HSE06@PBE run on WSSe, sheet (remark: doubtful) finished: CBM depth below vacuum = 3.46 eV
DFT (PBEsol) run on Fe2GeS2Se (010) surface (space group Pc), 16.9-Å-thick slab (remark: doubtful) finished: theoretical electronic band gap = 0.00 eV
PBE+D3(BJ) run on HfTiS2Se2 (space group P2/m), neutral Ti-on-Hf antisite, 24-atom cell, from the pure elements finished: energy of formation = 0.78 eV
revPBE run on Pt2GeSi (space group Pmma) finished: DOS near EF (about ±0.2 eV) = 0.184 states/eV per atom
DFT (PBE) run on In (110) surface (space group Fm-3m), 10.1-Å-thick slab finished: average nearest-neighbour interatomic distance = 3.231 angstrom, extent of the slab's atomic coordinates along the surface normal = 7.963 angstrom, minimum distance between any two atoms = 3.230 angstrom
vdW-DF-cx run on ScTi3N4 (space group Pm-3m) (remark: doubtful: it includes the strain energy of another functional's geometry) finished: formation enthalpy = -2.01 eV/atom
revPBE run on Al2BaSi2 (space group Pnma) finished: DOS near EF (about ±0.4 eV) = 0.127 states/eV per atom
PBE+D3(BJ) run on CdCaBr4 (space group P2/m), isolated sheet, 1-layer finished: E_vac − E_VBM = 7.38 eV
PBEsol+U run on VTaAl2O8 (space group Cm), Vac(Al)^{×} (site 1 of 2), 36-atom simulation cell (remark: doubtful: differences from other cells or methods may come from unequal k-meshes, smearings or other settings) finished: largest atomic spin magnetic moment = 0.469 Bohr magnetons
r²SCAN+D3(BJ) run on MoWS2Te2 (space group Cm), isolated sheet, layer count 2 (remark: doubtful) finished: workfunction = 3.29 eV
DFT (PBE) run on VNbO5 (010) surface (space group Cm), 5.5-Å-thick slab finished: E_vac − E_VBM = 6.70 eV
DFT (LDA) run on antiperovskite SnSr3O, Sb(Sn), 1 out of 7 (remark: doubtful: it includes the strain energy of another functional's geometry) finished: ΔE_sub = -0.40 eV
DFT (PBEsol) run on Zr2Ti3N5 (space group C2/m) finished: length of lattice vector a = 9.725 angstrom, lattice constant b = 4.379 angstrom, unit cell dimension c = 6.878 angstrom, volumetric mass density = 6.336 g/cc, average nearest-neighbour interatomic distance = 2.123 angstrom, cell angle beta (conventional cell) = 134.9 degrees
AM05 run on Bi3Y4Sb (space group Pm-3m) (remark: doubtful: it includes the strain energy of another functional's geometry) finished: mixing enthalpy with respect to Fm-3m YBi and Fm-3m YSb = 3.681 meV atom⁻¹
DFT (LDA) run on B2NP (space group R3m), Ge(P), 1 out of 7 finished: ΔE_sub = 2.45 eV
DFT (PBE) run on TaAs (space group I41md), Sn(As), 1 out of 18 finished: theoretical energy separation between the highest filled and lowest empty states = 0.000 eV